Computed values

We ran r2SCAN on Cu2Be (I4/mcm) and found that its density is 7.38 g/cm3, its energy relative to the most stable decomposition products is 31 meV/atom, its cohesive energy is 3.91 eV/atom and its DOS at EF is 0.20 per eV per atom. When Ra4Ba2Au3As3 (P-3m1) is calculated with r²SCAN+rVV10, the bulk modulus B is 39 GPa. When FePt3O6 (Cmmm) is calculated with r²SCAN+U, the maximum local magnetic moment is 3.54 Bohr magnetons, the magnetisation μ0M is 0.00 T and the energy advantage of parallel spin alignment over the best alternative arrangement is -4 meV per magnetic atom. When orthorhombic GeH2Cl2 (Cmc2_1) is calculated with HSE06, the calculated band gap Eg is 6.1 eV. We ran r2SCAN on Sc5MnGe3 (P63/mcm) and found that its formation energy per atom is -0.6 eV/atom. We ran r2SCAN on rhombohedral manganese carbodiimide (MnCN2) (R-3m) and found that its r²SCAN-calculated μ_0M_s is 0.00 T. When KMn2AsS (Pnma) is calculated with r2SCAN, the net magnetic moment μ is 0.0 Bohr magnetons per atom. We ran r2SCAN on HfAl4C4 (P-3m1) and found that its density is 5.28 g/cm3, its energy relative to the most stable decomposition products is 15 meV/atom and its cohesive energy is 6.09 eV/atom.